Q: What does r2SCAN give for Sc4FeCu (P4/mmm)?
A: The number of electrons in occupied 3d states per Sc atom is 1.9, the barycentre of the filled part of the Sc 3d band referenced to the Fermi energy is -1.32 eV, the number of electrons in occupied 3d states per Fe atom is 6.8, the barycentre of the filled part of the Fe 3d band referenced to the Fermi energy is -1.94 eV, the number of electrons in occupied 3d states per Cu atom is 9.7 and the barycentre of the filled part of the Cu 3d band referenced to the Fermi energy is -3.49 eV.

Task: estimate the r2SCAN result for TiNb5Co6 (Immm).
Answer: number of electrons in occupied 3d states per Ti atom 2.9, barycentre of the filled part of the Ti 3d band referenced to the Fermi energy -2.05 eV, number of electrons in occupied 4d states per Nb atom 4.4, barycentre of the filled part of the Nb 4d band referenced to the Fermi energy -2.49 eV, number of electrons in occupied 3d states per Co atom 7.7 and barycentre of the filled part of the Co 3d band referenced to the Fermi energy -2.67 eV

Task: estimate the r2SCAN+rVV10 result for NaLi2LaBr6 (R3).
Answer: number of electrons in occupied 5d states per La atom 1.6, number of electrons in occupied 4f states per La atom 0.2, lanthanum 4f band centre (filled states only, valence band top at zero) -0.69 eV, number of electrons in occupied 4p states per Br atom 5.6 and bromine 4p band centre (filled states only, valence band top at zero) -1.08 eV

Q: What does r2SCAN give for La3Cu3Al (Cmcm)?
A: The number of electrons in occupied 3p states per Al atom is 2.5 and the barycentre of the filled part of the Al 3p band referenced to the Fermi energy is -1.85 eV.

Q: What does r2SCAN give for Rh7Te (Fm-3m)?
A: The number of electrons in occupied 4d states per Rh atom is 8.2, the barycentre of the filled part of the Rh 4d band referenced to the Fermi energy is -2.91 eV, the number of electrons in occupied 5s states per Te atom is 1.7, the barycentre of the filled part of the Te 5s band referenced to the Fermi energy is -13.23 eV, the number of electrons in occupied 5p states per Te atom is 3.5 and the barycentre of the filled part of the Te 5p band referenced to the Fermi energy is -6.58 eV.

Q: What does r2SCAN give for Sc2PdIn (P4/mmm)?
A: The number of electrons in occupied 3d states per Sc atom is 1.8, the barycentre of the filled part of the Sc 3d band referenced to the Fermi energy is -2.08 eV, the number of electrons in occupied 4d states per Pd atom is 9.3, the barycentre of the filled part of the Pd 4d band referenced to the Fermi energy is -3.71 eV, the number of electrons in occupied 5s states per In atom is 1.2 and the barycentre of the filled part of the In 5s band referenced to the Fermi energy is -5.91 eV.

Task: estimate the r2SCAN+U result for TlPuSn2I8 (P2/m).
Answer: number of electrons in occupied 6s states per Tl atom 2.0, thallium 6s band centre (filled states only, valence band top at zero) -4.17 eV, number of electrons in occupied 6p states per Tl atom 1.0, number of electrons in occupied 6d states per Pu atom 2.0, number of electrons in occupied 5f states per Pu atom 5.3 and plutonium 5f band centre (filled states only, valence band top at zero) -1.40 eV

Q: What does r2SCAN give for Ga2O3 (gallium(III) oxide) (R3m)?
A: The number of electrons in occupied 4s states per Ga atom is 0.5, the gallium 4s band centre (filled states only, valence band top at zero) is -5.59 eV, the number of electrons in occupied 4p states per Ga atom is 0.7, the gallium 4p band centre (filled states only, valence band top at zero) is -3.43 eV, the number of electrons in occupied 2p states per O atom is 4.9 and the oxygen 2p band centre (filled states only, valence band top at zero) is -2.45 eV.

Task: estimate the r2SCAN+rVV10 result for RbKCeCl6 (P-31c).
Answer: number of electrons in occupied 4p states per Rb atom 6.0, rubidium 4p band centre (filled states only, valence band top at zero) -8.15 eV, number of electrons in occupied 3p states per K atom 6.0, potassium 3p band centre (filled states only, valence band top at zero) -10.87 eV, number of electrons in occupied 5d states per Ce atom 2.0 and number of electrons in occupied 4f states per Ce atom 1.0

Q: What does r2SCAN give for Na3CrV3S8 (R3m)?
A: The number of electrons in occupied 3d states per Cr atom is 4.7, the barycentre of the filled part of the Cr 3d band referenced to the Fermi energy is -2.26 eV, the number of electrons in occupied 3d states per V atom is 3.6, the barycentre of the filled part of the V 3d band referenced to the Fermi energy is -2.31 eV, the number of electrons in occupied 3p states per S atom is 4.8 and the barycentre of the filled part of the S 3p band referenced to the Fermi energy is -3.24 eV.

Q: What does r2SCAN give for ScHfFe2Al4 (Pm)?
A: The number of electrons in occupied 3p states per Al atom is 2.4 and the barycentre of the filled part of the Al 3p band referenced to the Fermi energy is -3.00 eV.

Task: estimate the r2SCAN result for Hf3Zr2In2 (C2/m).
Answer: number of electrons in occupied 5d states per Hf atom 3.0, barycentre of the filled part of the Hf 5d band referenced to the Fermi energy -1.53 eV, number of electrons in occupied 4d states per Zr atom 3.1, barycentre of the filled part of the Zr 4d band referenced to the Fermi energy -1.40 eV, number of electrons in occupied 5s states per In atom 1.1 and barycentre of the filled part of the In 5s band referenced to the Fermi energy -6.23 eV

Task: estimate the r2SCAN result for Ra2GdOsO6 (Fm-3m).
Answer: number of electrons in occupied 2p states per O atom 5.1 and oxygen 2p band centre (filled states only, valence band top at zero) -3.37 eV

Q: What does r2SCAN give for Y2TiRh5B2 (P4/mbm)?
A: The number of electrons in occupied 2p states per B atom is 2.4 and the barycentre of the filled part of the B 2p band referenced to the Fermi energy is -4.29 eV.

Q: What does r2SCAN give for V6NiGa (Pm-3)?
A: The number of electrons in occupied 4p states per Ga atom is 2.7 and the barycentre of the filled part of the Ga 4p band referenced to the Fermi energy is -3.14 eV.

Q: What does r2SCAN give for ZnBeSe2 (Pmc21)?
A: The number of electrons in occupied 3d states per Zn atom is 10, the zinc 3d band centre (filled states only, valence band top at zero) is -6.52 eV, the number of electrons in occupied 4p states per Se atom is 4.8 and the selenium 4p band centre (filled states only, valence band top at zero) is -2.76 eV.

Q: What does r2SCAN give for LaAuAl3 (I4mm)?
A: The number of electrons in occupied 3p states per Al atom is 2.2 and the barycentre of the filled part of the Al 3p band referenced to the Fermi energy is -3.07 eV.

Q: What does r2SCAN give for Ti2Mo (Pnma)?
A: The number of electrons in occupied 3d states per Ti atom is 2.8, the barycentre of the filled part of the Ti 3d band referenced to the Fermi energy is -1.60 eV, the number of electrons in occupied 4d states per Mo atom is 5.6 and the barycentre of the filled part of the Mo 4d band referenced to the Fermi energy is -1.83 eV.

Task: estimate the r2SCAN+U result for CeInSn2Br8 (P2/m).
Answer: number of electrons in occupied 5s states per Sn atom 2.0, tin 5s band centre (filled states only, valence band top at zero) -5.64 eV, number of electrons in occupied 5p states per Sn atom 1.4, number of electrons in occupied 4p states per Br atom 5.4 and bromine 4p band centre (filled states only, valence band top at zero) -2.71 eV

Q: What does r2SCAN+rVV10 give for Sr3SbAs (P21/c)?
A: The number of electrons in occupied 4p states per As atom is 4.9 and the arsenic 4p band centre (filled states only, valence band top at zero) is -1.09 eV.

Q: What does r2SCAN give for CuNb4S8 (P63/mmc)?
A: The number of electrons in occupied 3d states per Cu atom is 9.6, the barycentre of the filled part of the Cu 3d band referenced to the Fermi energy is -2.40 eV, the number of electrons in occupied 4d states per Nb atom is 4.1, the number of electrons in occupied 3p states per S atom is 4.4 and the barycentre of the filled part of the S 3p band referenced to the Fermi energy is -3.50 eV.

Q: What does r2SCAN give for PaNiRh2 (P4/mmm)?
A: The number of electrons in occupied 4d states per Rh atom is 8.2 and the barycentre of the filled part of the Rh 4d band referenced to the Fermi energy is -2.88 eV.

Task: estimate the r2SCAN+rVV10 result for La2Pd2Bi (P4/mbm).
Answer: number of electrons in occupied 6s states per Bi atom 1.6, barycentre of the filled part of the Bi 6s band referenced to the Fermi energy -10.98 eV, number of electrons in occupied 6p states per Bi atom 3.5 and barycentre of the filled part of the Bi 6p band referenced to the Fermi energy -2.59 eV

Task: estimate the r2SCAN+U result for AlTiW2O8 (P-1).
Answer: number of electrons in occupied 3p states per Al atom 0.6, aluminum 3p band centre (filled states only, valence band top at zero) -6.00 eV, number of electrons in occupied 3d states per Ti atom 1.9, titanium 3d band centre (filled states only, valence band top at zero) -4.95 eV, number of electrons in occupied 5d states per W atom 3.4 and tungsten 5d band centre (filled states only, valence band top at zero) -4.45 eV

Q: What does r2SCAN give for Mg3Hf5 (Pmm2)?
A: The number of electrons in occupied 5d states per Hf atom is 3.2 and the barycentre of the filled part of the Hf 5d band referenced to the Fermi energy is -1.63 eV.

Q: What does r2SCAN+rVV10 give for Ni2SbTe2 (P63/mmc)?
A: The number of electrons in occupied 3d states per Ni atom is 8.9, the barycentre of the filled part of the Ni 3d band referenced to the Fermi energy is -2.31 eV, the number of electrons in occupied 5s states per Sb atom is 1.7, the barycentre of the filled part of the Sb 5s band referenced to the Fermi energy is -9.97 eV, the number of electrons in occupied 5p states per Sb atom is 3.3 and the barycentre of the filled part of the Sb 5p band referenced to the Fermi energy is -4.28 eV.

Task: estimate the r2SCAN+U result for CrVWO6 (P-31c).
Answer: number of electrons in occupied 3d states per Cr atom 4.1, chromium 3d band centre (filled states only, valence band top at zero) -3.06 eV, number of electrons in occupied 3d states per V atom 3.0, vanadium 3d band centre (filled states only, valence band top at zero) -2.30 eV, number of electrons in occupied 5d states per W atom 3.0 and tungsten 5d band centre (filled states only, valence band top at zero) -6.09 eV

Task: estimate the r2SCAN result for Ca2Ag3Ga2 (C2/m).
Answer: number of electrons in occupied 4d states per Ag atom 9.8, barycentre of the filled part of the Ag 4d band referenced to the Fermi energy -5.10 eV, number of electrons in occupied 4s states per Ga atom 1.6, barycentre of the filled part of the Ga 4s band referenced to the Fermi energy -6.19 eV, number of electrons in occupied 4p states per Ga atom 2.9 and barycentre of the filled part of the Ga 4p band referenced to the Fermi energy -2.14 eV

Task: estimate the r2SCAN result for Sr2(Cl2)(SeO4)2 (C2/m).
Answer: number of electrons in occupied 4p states per Se atom 1.4, selenium 4p band centre (filled states only, valence band top at zero) -5.02 eV, number of electrons in occupied 3p states per Cl atom 4.8, chlorine 3p band centre (filled states only, valence band top at zero) -2.53 eV, number of electrons in occupied 2p states per O atom 5.0 and oxygen 2p band centre (filled states only, valence band top at zero) -1.86 eV

Task: estimate the r2SCAN result for Ta6CN (P-31c).
Answer: number of electrons in occupied 5d states per Ta atom 3.8, barycentre of the filled part of the Ta 5d band referenced to the Fermi energy -2.53 eV, number of electrons in occupied 2p states per C atom 3.3, barycentre of the filled part of the C 2p band referenced to the Fermi energy -4.77 eV, number of electrons in occupied 2p states per N atom 4.0 and barycentre of the filled part of the N 2p band referenced to the Fermi energy -6.54 eV

Task: estimate the r2SCAN result for Cs3ZnH5 (I4/mcm).
Answer: number of electrons in occupied 5p states per Cs atom 6.0, cesium 5p band centre (filled states only, valence band top at zero) -8.59 eV, number of electrons in occupied 3d states per Zn atom 10, zinc 3d band centre (filled states only, valence band top at zero) -5.85 eV, number of electrons in occupied 1s states per H atom 1.6 and hydrogen 1s band centre (filled states only, valence band top at zero) -1.90 eV

Q: What does r2SCAN give for ErCo2Si2 (I4/mmm)?
A: The number of electrons in occupied 5d states per Er atom is 2.3, the barycentre of the filled part of the Er 5d band referenced to the Fermi energy is -3.23 eV, the number of electrons in occupied 3d states per Co atom is 8.0, the barycentre of the filled part of the Co 3d band referenced to the Fermi energy is -2.20 eV, the number of electrons in occupied 3p states per Si atom is 3.0 and the barycentre of the filled part of the Si 3p band referenced to the Fermi energy is -3.87 eV.